Simulation summary

a-Si₃N₄ surface bearing 4.3 NH₂ groups and 4.3 NH groups per nm², HfCl4 adsorbed on a full inhibitor layer of dichlorodimethylsilane (bound by SiMe2Cl2 + H* → SiC2H6Cl* + HCl; 2.6 per nm²), less one molecule per cell,, surface cell area 1.16 nm²
functional: ωB97M-V//r²SCAN+rVV10
remark: not checked against measurements; one patch of a glass that a learned potential made; the slab has a lower form
molecular ΔE_ads (negative for binding): -1.85 eV

Al(N(CH3)2)(iPr-amd) adsorbed on Al-terminated θ-CuAl2(001), iPr-amd: N,N'-diisopropylacetamidinate
functional: optB88-vdW//rev-vdW-DF2
remark: the same calculation in rev-vdW-DF2 missed its lab check
E_f (vs. Al(s), CH₄(g), NH₃(g), H₂(g)): 5.11 eV

bare Mo(110) surface, ordered monolayer of the alkyne C10H18 (R-C≡CH → RCC* + ½ H2, R = octyl), coverage 4.77 molecules nm⁻², 1 per surface cell
functional: rev-vdW-DF2
remark: this kind of calculation missed its lab check; such tilts were far too large
θ_tilt of the chains (vs surface normal): 36 degrees

gas-phase dissociative electron attachment e⁻ + NHEt → MeCH=NH + H⁻, parent molecule: ethylaminyl radical
functional: CCSD(T)//ωB97X-D3(BJ)
remark: not checked against measurements
thermochemical onset at 0 K: 0.37 eV

α-cristobalite SiO2(101) with 4.9 single silanols per nm², C atom (in C4H10AlO; bonded to H, O and 2 C) of the adsorbed product of the step O-H* + AlMe2(OiPr) → O-AlMe(OiPr)* + CH4, coverage 0.61 per nm²
functional: HSE06 ΔSCF on r²SCAN+rVV10 geometries
remark: not checked against measurements; the product may have lower forms
C 1s binding energy shift relative to C bonded to H, O and 2 C in gas-phase AlMe2(OiPr): -0.17 eV

clean Ru(0001) surface, reaction Ta(NtBu)(NMe2)3 → C10H26N4Ta* + H* (by C-H scission; Ta(NtBu)(NMe2)3 = (tert-butylimido)tris(dimethylamido)tantalum), 1.01 nm² periodic slab, gas held at 10 Pa
functional: transition-state theory on rev-vdW-DF2//r²SCAN+rVV10
remark: this method missed its lab check on sticking probabilities; crowded by its periodic images; with estimated vibrations
log10(r_net / s⁻¹) per site at 150 °C, competing reactions neglected: 4.1
log10(r_net / s⁻¹) per site at 250 °C, competing reactions neglected: 4.1
log10(r_net / s⁻¹) per site at 350 °C, competing reactions neglected: 4.0
log10(r_net / s⁻¹) per site at 450 °C, competing reactions neglected: 4.0

MgAu2Ga in P63/mmc
functional: r²SCAN + Boltzmann transport
remark: this method missed its lab check
electron mean free path in the a direction at 295 K, as the ρλ product over the electron-phonon resistivity: 17.2 nm
EMFP at 295 K, ∥ c (ρλ product / phonon-limited resistivity): 13.7 nm
electron mean free path along [100], weighted by contribution to the current, at 295 K: 18.0 nm
c-axis electron mean free path at 295 K (current-weighted average): 14.5 nm

rutile TiO2 in P42/mnm, Al on Ti's site, charge +1, spin 1, about Cs symmetry, nucleus: O with 3 Ti at 1.92 to 2.04 Å, 2.75 Å from the atom with the most spin, mean of 2 alike
functional: DD-PBE0 on HSE06 geometries
¹⁷O hyperfine coupling (Axx + Ayy + Azz)/3: -4.82 MHz
anisotropic part b of the ¹⁷O hyperfine interaction (A∥ = a_iso + 2b): 2.74 MHz
nuclear quadrupole coupling constant of ¹⁷O: -1.56 MHz
integrated spin magnetization in the atom's Voronoi volume: 0.060 electrons

monoclinic zirconium(IV) oxide in P2₁/c, P_O center, Wyckoff position 4e, coordinated by 3 Zr and 1 O at 2.21 Å on average, chemical potentials chosen to minimize the formation energy, μ_P = -0.14 eV and μ_O = -4.13 eV referenced to the elements
functional: r²SCAN with HSE06 band edges
remark: an unsure finite-size correction; not checked against measurements
defect formation energy of the +5 charge state for EF at the valence band edge: -10.41 eV
defect formation energy of the +4 charge state for EF at the valence band edge: -7.28 eV

TiF₃/C49-TiSi₂(021) (Si-terminated, a < c < b)
functional: rev-vdW-DF2
remark: the surface itself rearranges
smallest bond length between Ti of the adsorbate and Si of the surface: 2.53 angstrom
shortest bond between an Ti atom of the adsorbate and an Ti atom of the surface: 3.07 angstrom
smallest bond length between F of the adsorbate and Ti of the surface: 1.98 angstrom
max. Ti-F bond length (adsorbate): 2.00 angstrom

T-phase (P4mm) PbZr₀.₅Ti₀.₅O₃ (001) layer between two grounded Al (001) contacts, 17 cation planes thick, ending in (Zr,Ti)O2, ordered alloy, fcc Al strained to fit the film, abrupt single-domain model, planes counted from the interface that the polarization points away from
functional: r²SCAN+rVV10
remark: not checked against measurements
average cation Bader charge in cation layer 1: 2.35 e
average cation Bader charge in cation layer 2: 1.39 e
average cation Bader charge in cation layer 3: 2.44 e
average cation Bader charge in cation layer 4: 1.39 e
average cation Bader charge in cation layer 5: 2.45 e
average cation Bader charge in cation layer 6: 1.39 e

a-InZnO (In:Zn = 1:1), O atom (neighbours Zn at 1.96 Å (which has 5 O), Zn at 1.97 Å (4 O), Zn at 2.04 Å (4 O), In at 2.17 Å (6 O)), quenched, defect-free, sample ID 2, 1 eV broadening applied, energy calibrant: measured ZnO peak
functional: r²SCAN with half a core hole
remark: not checked against measurements; a learned potential made the glass
O K-edge XAS peak cross-section (1st of 3 peaks): 1.17 Mb
σ_peak (O K-edge, 2nd of 3 peaks): 0.96 Mb
O K-edge NEXAFS cross section at the 3rd of 3 maxima: 0.49 Mb

the reaction CH3OH* → CH3* + OH* on Pt(111)
functional: rev-vdW-DF2
remark: not checked against measurements
reaction energy at infinite separation of the adsorbed species: 0.23 eV

Ga vacancy with added H near the interface of amorphous SiO₂ on amorphous InGaZnO₄, 2.6 Å into the a-InGaZnO₄ from interface 1
functional: r2SCAN
remark: one site in one model; not checked against measurements
detachment energy of hydrogen as a free atom, with the charge state staying at 0: 5.25 eV

one N atom replacing one O atom in amorphous In-Ga oxide (In:Ga atomic ratio 1:1), net defect charge 0, nitrogen forming bonds of 1.87 and 1.90 Å to gallium and 2.11 Å to indium
functional: r2SCAN
remark: a learned potential made the glass
Bader charge q_Bader of that N: -1.18 e

binding of C₃H₂O₄²⁻ to [Ca(H₂O)₈]²⁺ yielding [Ca(C₃H₂O₄)(H₂O)₇] + H₂O in aqueous solution, ligand, in any protonation state: malonate
functional: ωB97M-V/SMD//B3LYP-D4 with 12 explicit outer waters
remark: this method missed its lab check; the method's mean absolute error on like measurements is 1.8 log units
log10 of the complex formation constant at 25 °C: 3.4
standard free energy of reaction (ΔG°_r, 25 °C): -19.5 kJ mol⁻¹

Ni(C2H5)Cl adsorbed on Ni(111)
functional: rev-vdW-DF2
shortest bond between an Ni atom of the adsorbate and an Ni atom of the surface: 2.30 angstrom
smallest bond length between C of the adsorbate and Ni of the surface: 2.20 angstrom
smallest bond length between Cl of the adsorbate and Ni of the surface: 2.27 angstrom
d_Ni–C of the adsorbed species: 1.93 angstrom
max. C-H bond length (adsorbate): 1.13 angstrom
C-C bond length of the adsorbed species: 1.53 angstrom

La5Ni6In11 in Cmmm, r2SCAN structure, axes c < a < b
functional: r²SCAN + Boltzmann transport with a constant relaxation time
remark: this method missed its lab check on Hall coefficients for a constant mean free path; so anisotropic that a polycrystal's value can lie far from the mean
ordinary RH (B ∥ a, B → 0, 295 K): -1.04 ×10⁻¹⁰ m³/C
ordinary low-field Hall coefficient RH for B ∥ b at 295 K (negative for electrons): 16.0 ×10⁻¹⁰ m³/C
low-field ordinary Hall coeff. (295 K, B ∥ c, n-type negative): -1.74 ×10⁻¹⁰ m³/C
ordinary ⟨RH⟩ (295 K, B → 0, orientation average): 4.40 ×10⁻¹⁰ m³/C

Sc/F co-substituted tetragonal Hf₀.₅Zr₀.₅O₂ of space group P42/nmc, with Sc on 6.25% of cation sites and F on 3.12% of anion sites, zero stress, one Hf₁₅Zr₁₅Sc₂O₆₂F₂ special quasirandom structure (SQS)
functional: r2SCAN
remark: the same calculation in r2SCAN+rVV10 missed its lab check; the cell is held, and may deform if free
εr^S (static, mean): 67.4
lowest principal low-frequency permittivity at constant strain, electronic plus ionic: 18.6
ε2^S (static, ε1^S ≤ ε2^S ≤ ε3^S, principal values): 71.2
highest principal static k value at fixed strain: 112.6

gas-phase reaction e + Sn(O₂CH) → Sn⁺ + O₂CH + 2e
functional: PBE0-D3(BJ)//ωB97X-D3(BJ)
remark: not checked against measurements
thermochemical onset at 0 K: 11.14 eV

4H-carborundum, Cu_Si center, 4H polytype, charge -1, spin 1, on the hexagonal site of Si, about C3v symmetry, nucleus: C with 3 Si at 1.82 Å and 1 Cu at 2.00 Å, 2.0 Å from the atom with the most spin
functional: HSE06
remark: not fully relaxed
¹³C hyperfine A-tensor eigenvalue closest to zero: -2.86 MHz
¹³C hyperfine tensor eigenvalue with the second-largest absolute value: -2.86 MHz
¹³C hyperfine tensor eigenvalue with the largest absolute value: -4.02 MHz
core contribution to A_iso(¹³C): -1.72 MHz

vapor-phase elimination of atomic I from GeBrI to give GeBr
functional: ωB97M-V//ωB97X-D3(BJ)
remark: not checked against measurements
bond dissociation energy (BDE) at 0 K: 2.61 eV

magnesium monoxide in Fm3̄m, Va_Mg–Hᵢ pair, charge +1, spin 1, about Cs symmetry, nucleus: O with 5 Mg at 2.12 to 2.23 Å, 2.96 Å from the atom with the most spin
functional: HSE06
remark: HSE06, which gave the structure, may spread the hole too far
p-projected spin magnetization within the atom's PAW sphere: 0.578 electrons

reaction of H₃PO₄ with Y(OH)F(H₂O)–OY(OH)₂(H₂O) (model compound for Y₂O₃) that cleaves the Y–O linkage in aqueous solution, 3 additional explicit waters, etchant concentration 1 mol/L, via initial coordination of the entering group to the metal
functional: r²SCAN-D4/SMD//B3LYP-D4
remark: this method missed its lab check; includes the metal's uptake of water; the metal may hold too few waters; forms with a further bridge, which can be much lower, were left out
Gibbs free energy of the reactant complex relative to the separated reactants at 25 °C: -124.3 kJ mol⁻¹
ΔG_TS1 relative to the sum of the isolated reactants (Y–O bond making, T = 25 °C): -114.9 kJ mol⁻¹
relative free energy ΔG of IM1 at 25 °C (bond still intact, new ligand other than water at the metal centre, separated reactants taken as zero): -153.6 kJ mol⁻¹
ΔG of TS2 vs. separated reactants (Y–O formation, 25 °C): -149.3 kJ mol⁻¹
ΔG of the second intermediate vs. separated reactants (bond intact, new ligand other than H2O on the metal, 25 °C): -168.5 kJ mol⁻¹
ΔG(separated reactants → Int3, 25 °C) with the bond unbroken and a new metal-bound group other than H₂O: -148.5 kJ mol⁻¹